Simulation summary

Calculations on an O atom (bonded to 1 In and 2 Ga; 3.76 Å from the defect) at an O vacancy (charge +2; the missing O was bonded to 3 Ga; nearest metals Ga at 2.1 Å, Ga at 2.3 Å, Ga at 2.7 Å, Ga at 2.7 Å and Ga at 3.8 Å) in amorphous In-Ga-O with In:Ga = 1:5 with DFT-r2SCAN (remark: not checked against measurements; a learned potential made the glass; without the cell's charged background, about 0.2 eV higher per unit of positive charge; with the core hole its sign may differ) yield an initial-state ΔBE(O 1s) vs. the O mean in the defect-free film of -0.25 eV and an initial-state O 1s core-level shift (CLS) from the same atom's binding energy in the pristine structure of -0.45 eV. With r2SCAN with half a core hole, we obtain for an O atom (neighbours Ga at 1.82 Å (which has 4 O), Zn at 1.97 Å (4 O), In at 2.07 Å (5 O)) in amorphous InGaZnO_x (In/Ga/Zn molar ratio 3/2/1) (quenched sample no. 2, free of defects, convolved with a 1 eV broadening function, energies calibrated on the observed peak of ZnO) (remark: not checked against measurements; a learned potential made the glass) a peak absorption cross section at the oxygen K edge (1st peak out of 3) of 1.13 Mb, an O K-edge absorption cross section at the 2nd of 3 peaks of 1.13 Mb and an oxygen K-edge X-ray absorption cross section at peak 3 of 3 of 0.47 Mb. Calculations on an O atom (bonded to 4 Zn; 3.81 Å from the defect) at an O vacancy (charge +2; the missing O was bonded to 1 Ga and 3 Zn; nearest metals Zn at 2.5 Å, Zn at 2.7 Å, Zn at 2.8 Å, Zn at 2.9 Å and Ga at 3.0 Å) in amorphous Ga-Zn-O with Ga:Zn = 1:2 with DFT-r2SCAN (remark: not checked against measurements; a learned potential made the glass; includes a lasting rearrangement of the glass; without the cell's charged background, about 0.2 eV higher per unit of positive charge; with the core hole its sign may differ) yield an initial-state ΔBE(O 1s) vs. the O mean in the defect-free film of -0.04 eV and an initial-state O 1s core-level shift (CLS) from the same atom's binding energy in the pristine structure of 0.09 eV. Calculations on the aqueous reaction H3PO4 + Sc(OH)2(OScF2(H2O))(H2O) → ScF2(OP(O)(OH)2)(H2O) + Sc(OH)3(H2O) (pure water as a continuum only, non-dissociated solutes at 1 mol/L) with r2SCAN-D4/SMD//B3LYP-D4 (remark: checked against only a few measurements) yield a Gibbs free energy of reaction at 25 °C of -7.9 kJ mol⁻¹. With r2SCAN+rVV10, we obtain for a capacitor stack at 0 V (film: wurtzite Al0.67Sc0.33N (0001), both electrodes: Ru (0001)) (8 cation planes thick, ordered alloy with zigzag chains of the rarer cation, hcp Ru strained to fit the film, abrupt single-domain model, with 1/3 N added for each outermost cation at its top interface, polarized toward the top interface) (remark: not checked against measurements) an internal electric field along the film normal (positive along the polarization) of 2.8 MV/cm. With RPBE//r2SCAN+rVV10, we obtain for the removal of one surface atom as ZrF4(g) on clean ZrN(100) surface after uptake of 19.1 F atoms/nm² (0.84 nm² supercell) (remark: not checked against measurements; a rebuilt layer, which a real surface needn't reach; an upper bound; the slab may be too thin) an E_removal (easiest site found, any ligands from the surface) of -0.04 eV. Calculations on interstitial Pd in Al8SbAs7 (F-43m) (an ordered alloy) with r2SCAN with HSE06 band edges (remark: a lower state may be missing) yield a highest stable charge q of 1 e and a lower end of the stable charge-state range of 0.00 e. With HSE06 (partly with r2SCAN force constants) + T-matrix and Boltzmann transport, we obtain for substitutional Co in cubic diamond (carbon) (charge state -2, 3 unpaired electrons, free-carrier scattering neglected, defect concentration 1 × 10²⁰ cm⁻³) (remark: the same calculation in r2SCAN missed its lab check on dopants that give free carriers; leaves out scattering by the defect's spin or reorientation; from a small supercell, whose images affect the defect strongly) a mode-averaged phonon-defect scattering rate at 4 THz with only the interatomic force constants (IFCs) perturbed of 0.20 ns⁻¹, a mode-averaged phonon-defect scattering rate at 6 THz with only the interatomic force constants (IFCs) perturbed of 1.1 ns⁻¹, a mode-averaged phonon-defect scattering rate at 8 THz with only the interatomic force constants (IFCs) perturbed of 3.8 ns⁻¹, a mode-averaged phonon-defect scattering rate at 12 THz with only the interatomic force constants (IFCs) perturbed of 34 ns⁻¹, a mode-averaged phonon-defect scattering rate at 16 THz with only the interatomic force constants (IFCs) perturbed of 210 ns⁻¹ and a mode-averaged phonon-defect scattering rate at 24 THz with only the interatomic force constants (IFCs) perturbed of 110 ns⁻¹.